1. AsInO4 (space group Cmcm, No. 63): HSE06 calculated smallest valence-to-conduction band gap at the same k-point 3.595 eV